Computed values

transition-state theory on RPBE with r2SCAN+rVV10's prefactor predicts that an isolated Co adatom on Al(111) whose top layer contains Zn at a fraction of 1/4 (remark: not checked against measurements; the search for paths was incomplete; a lower route may have been missed; the adatom is metastable, as it's lower once it enters or rearranges the surface; a saddle lies slightly off the traced path; functionals disagree on its spin; the added element's arrangement is assumed; the prefactor is assumed, and may be tenfold off) has a rate per path of exchange with a surface atom (25 °C) of 5.7e+09 s⁻¹, a rate per path of exchange with a surface atom (100 °C) of 2.2e+10 s⁻¹ and a rate per path of exchange with a surface atom (250 °C) of 1e+11 s⁻¹.

transition-state theory on PBEsol with r2SCAN+rVV10's prefactor gives a Na adatom on Cu(110) (remark: the same calculation in r2SCAN+rVV10 missed its lab check on barriers; the prefactor is assumed, and may be tenfold off) a rate per path of exchange with a surface atom (25 °C) of 0.079 s⁻¹, a rate per path of exchange with a surface atom (100 °C) of 37 s⁻¹, a rate per path of exchange with a surface atom (250 °C) of 41000 s⁻¹ and a rate per path of exchange with a surface atom (400 °C) of 2e+06 s⁻¹.